Calculated properties

Crystal, Space group, measured, Theory, Result
hexagonal In3BO3, "P63/m, #176", -, r2SCAN+rVV10, crystallographic density Dx 6.13 g/cm3; formation energy with respect to competing phases 156 meV/atom; E_coh per atom 4.77 eV per atom; electronic DOS g(EF) 0.17 per eV per atom
Na12Bi4O11, Cm, -, r2SCAN+rVV10, crystallographic density Dx 4.92 g/cm3; formation energy with respect to competing phases 34 meV/atom; E_coh per atom 3.54 eV per atom
orthorhombic Ni2InAs, "Pmmn, #59", -, DFT-r2SCAN, crystallographic density Dx 8.27 g/cm3; formation energy with respect to competing phases 3 meV/atom; E_coh per atom 3.92 eV per atom; electronic DOS g(EF) 0.52 per eV per atom
orthorhombic CaGe, "Cmcm, #63", -, DFT-PBEsol, crystallographic density Dx 3.90 g/cm3; formation energy with respect to competing phases -50 meV/atom; electronic DOS g(EF) 0.45 per eV per atom
orthorhombic LaSiO, "Cmcm, #63", -, DFT-r2SCAN, crystallographic density Dx 4.96 g/cm3; formation energy with respect to competing phases 109 meV/atom; E_coh per atom 6.02 eV per atom; electronic DOS g(EF) 0.28 per eV per atom
rhombohedral (Se6)(Te3Se3), "R3, #146", -, r2SCAN+rVV10, crystallographic density Dx 5.20 g/cm3; formation energy with respect to competing phases 28 meV/atom; E_coh per atom 2.63 eV per atom
tetragonal Cu3Be, "P4/mmm, #123", -, DFT-r2SCAN, crystallographic density Dx 7.90 g/cm3; formation energy with respect to competing phases 11 meV/atom; E_coh per atom 3.92 eV per atom; electronic DOS g(EF) 0.27 per eV per atom
rhombohedral GaAl3N4, "R3m, #160", -, DFT-r2SCAN, crystallographic density Dx 4.02 g/cm3; formation energy with respect to competing phases 24 meV/atom; E_coh per atom 5.46 eV per atom
tetragonal LuS2, "P4/nmm, #129", -, vdW-DF3-opt2, crystallographic density Dx 7.16 g/cm3; formation energy with respect to competing phases 33 meV/atom; electronic DOS g(EF) 0.15 per eV per atom
cubic HfTiOs2, "Fm-3m, #225", -, DFT-r2SCAN, crystallographic density Dx 15.86 g/cm3; formation energy with respect to competing phases 46 meV/atom; E_coh per atom 7.56 eV per atom; electronic DOS g(EF) 0.13 per eV per atom
orthorhombic Au4Be2Bi, "Cmcm, #63", -, DFT-r2SCAN, crystallographic density Dx 14.00 g/cm3; formation energy with respect to competing phases 32 meV/atom; E_coh per atom 3.44 eV per atom; electronic DOS g(EF) 0.28 per eV per atom
hexagonal Sr4Be6AlSi, "P-6m2, #187", -, r2SCAN+rVV10, crystallographic density Dx 2.87 g/cm3; formation energy with respect to competing phases 380 meV/atom; E_coh per atom 3.12 eV per atom; electronic DOS g(EF) 0.40 per eV per atom
LuHfHO3, R3m, -, DFT-r2SCAN, crystallographic density Dx 10.08 g/cm3; formation energy with respect to competing phases 62 meV/atom; E_coh per atom 6.67 eV per atom
1T-hafnium diselenide, "P-3m1, #164", density 7.46 g/cm³, r2SCAN+rVV10, crystallographic density Dx 7.38 g/cm3; formation energy with respect to competing phases -212 meV/atom; E_coh per atom 5.58 eV per atom
rhombohedral Ir4GaGe3, "R3, #146", -, r2SCAN+rVV10, crystallographic density Dx 15.14 g/cm3; formation energy with respect to competing phases 150 meV/atom; E_coh per atom 5.91 eV per atom; electronic DOS g(EF) 0.62 per eV per atom
monoclinic NdCrS3, "P21/c, #14", -, DFT-r2SCAN, crystallographic density Dx 4.69 g/cm3
rhombohedral In3GaTeSe3, "R3m, #160", -, DFT-r2SCAN, crystallographic density Dx 5.21 g/cm3; formation energy with respect to competing phases 16 meV/atom; E_coh per atom 3.10 eV per atom
monoclinic Cs5Ta2Nb3O10F10, "Cm, #8", -, DFT-r2SCAN, crystallographic density Dx 5.17 g/cm3; formation energy with respect to competing phases 8 meV/atom; E_coh per atom 5.70 eV per atom
triclinic Ca6La6ScGa6Al6Hf6SbO48, "P1, #1", -, DFT-r2SCAN, crystallographic density Dx 5.88 g/cm3; formation energy with respect to competing phases 13 meV/atom; E_coh per atom 6.47 eV per atom
trigonal Ni3ZnGa2, "P-3m1, #164", -, DFT-r2SCAN, crystallographic density Dx 8.93 g/cm3; E_coh per atom 3.87 eV per atom; electronic DOS g(EF) 0.471 per eV per atom
cubic ReIrBe2, "Fm-3m, #225", -, DFT-r2SCAN, crystallographic density Dx 14.71 g/cm3; formation energy with respect to competing phases 384 meV/atom; E_coh per atom 5.67 eV per atom; electronic DOS g(EF) 0.67 per eV per atom
monoclinic YNb5C6, "C2/m, #12", -, DFT-PBEsol, crystallographic density Dx 7.48 g/cm3; formation energy with respect to competing phases 39 meV/atom; electronic DOS g(EF) 0.31 per eV per atom
hexagonal Zn5O4S, "P63/mmc, #194", -, DFT-r2SCAN, crystallographic density Dx 6.42 g/cm3; formation energy with respect to competing phases 269 meV/atom; E_coh per atom 3.40 eV per atom; electronic DOS g(EF) 0.05 per eV per atom
trigonal KYMg2S4, "P-3m1, #164", -, DFT-r2SCAN, crystallographic density Dx 2.59 g/cm3; formation energy with respect to competing phases 49 meV/atom; E_coh per atom 4.41 eV per atom